cleavage of hydrogen from surface-bound CH2CNCH2, with CH2CNCH and H both staying adsorbed, on RuAl(100) terminated by aluminum
functional: harmonic transition-state theory on r2SCAN+rVV10//rev-vdW-DF2
remark: the same calculation in rev-vdW-DF2 missed its lab check on barriers; the barrier may be too low, as DFT didn't follow the whole path
log10 of the forward rate constant in s⁻¹ at 200 °C: -3.7
log10 of the forward rate constant in s⁻¹ at 300 °C: -0.7
log10 of the forward rate constant in s⁻¹ at 400 °C: 1.4
log10 of the backward rate constant in site⁻¹ s⁻¹ at 300 °C and unit coverages: 7.8

gas-phase dissociation HiPr-amd → iPr-amd + H, parent molecule: N,N'-diisopropylacetamidine
functional: ωB97M-V//ωB97X-D3(BJ)
remark: not checked against measurements
bond dissociation energy at 0 K: 4.07 eV

HCO(ads) on O-precovered Ir(111) with an O areal density of 7.8 × 10^14 cm⁻², supercell area of 1.03 nm²
functional: rev-vdW-DF2
nearest surface Ir distance from adsorbate C: 1.97 Å
nearest surface Ir distance from adsorbate O: 2.19 Å
C–H bond length in the adsorbate: 1.11 Å
C–O bond length in the adsorbate: 1.26 Å

gaseous LuEt3
functional: PBE0-D3(BJ)
electric dipole moment: 2.59 D
highest occupied molecular orbital eigenvalue, ε_HOMO: -5.78 eV
calculated HOMO/LUMO gap, ΔE_H-L: 4.93 eV
ZPVE: 489.2 kJ/mol
S° at T = 298 K: 473 J/(mol K)
wavenumber of the strongest IR-active mode in the harmonic approximation: 2628 cm⁻¹

the gas-phase insertion InCl3 + SiH2 → In(SiH2Cl)Cl2
functional: CCSD(T)//ωB97X-D3(BJ)
reaction enthalpy ΔH_r (298 K): -245.8 kJ/mol

gaseous SiH3(OiPr)⁺, doublet, cation of: isopropoxysilane
functional: ωB97X-D3(BJ)
max Hirshfeld ρ_spin (one lone H on the central Si): 0.02
Hirshfeld spin on the isopropoxo ligand: 0.93

gas-phase dissociation BMe(NH2)2 → B(NH2)2 + CH3
functional: B2GP-PLYP-D3(BJ)//ωB97X-D3(BJ)
remark: not checked against measurements
bond dissociation energy at 0 K: 4.38 eV

the gas-phase reaction BCl2(NHMe) → BHCl2 + HN=CH2
functional: transition-state theory on PBE0-D3(BJ)
remark: not checked against measurements
log10(k∞/s⁻¹) at 200 °C: -17.3
log10(k∞/s⁻¹) at 300 °C: -12.0
log10(k∞/s⁻¹) at 400 °C: -8.3

bare Mo(110) slab, surface Mo atom (bonded to 10 Mo, and to 3 C of the adsorbate; 0.1 Å above the adsorbate-free surface's top heavy atom) beside reacted thiophene (rearranged), adsorbed at a surface density of 0.89 × 10¹⁴ per cm²
functional: PBEsol ΔSCF on r2SCAN+rVV10 geometries
remark: its lab check passed, but had no case like this; other products may be lower
Fermi-referenced Mo 3d5/2 XPS binding energy calibrated to a single measured peak: 227.78 eV
Mo 3d5/2 chemical shift referenced to the substrate's own Mo 3d5/2 line: -0.11 eV

N2H4/Pt(111), clean surface, molecularly adsorbed at 0.94 per nm²
functional: RPBE
minimum N-Pt distance between adsorbate N and surface Pt: 2.14 Å

gas-phase dissociative ionization e⁻ + InH2(OiPr) → InH2 + OiPr⁺ (rearranged) + 2 e⁻
functional: PBE0-D3(BJ)//ωB97X-D3(BJ)
remark: not checked against measurements
thermodynamic threshold (T = 0 K): 8.86 eV

gaseous TaCl2(OMe), name: dichloro(methoxo)tantalum
functional: ωB97X-D3(BJ)
tantalum–chlorine distance (centre to ligand): 2.276 Å
distance between the tantalum and oxygen atoms: 1.822 Å
bond angle ∠(Cl–Ta–Cl): 123 degrees
angle Cl-Ta-O: 119 degrees

monoclinic (P21/c) ZrO2 with Mg on 6.25% of the cation sites and compensating vacancies on 3.12% of the O sites, stress-free, one quasi-random Zr30Mg2O62 cell
functional: HSE06
remark: not checked against measurements
⟨ε_∞⟩: 4.38

gaseous Me2O, name: dimethyl ether
functional: binary-encounter-Bethe (BEB) theory on Hartree-Fock orbitals with an ωB97M-V threshold
remark: not checked against measurements
electron impact energy at maximum σ_ion: 83 eV

an O vacancy in amorphous In-Ga-Zn oxide (In:Ga:Zn = 4:2:3), mean over sites
functional: HSE06
remark: a learned potential made the glass; not checked against measurements
lowest single-hop barrier, charge +2, vacancy moving: 0.59 eV

β-Si3N4(0001) with 6.0 NH2 and 6.0 NH per nm², band of the bend of NH bonded to two Si (the highest in wavenumber of 3 such; one mode per cell) at the reacting site after the step Mo(CO)6 → Mo(CO)5* + CO, 1.5 nm² cell
functional: PBEsol
remark: such values missed their lab check in r2SCAN+rVV10; the product may have lower forms
harmonic frequency ω: 1139 cm⁻¹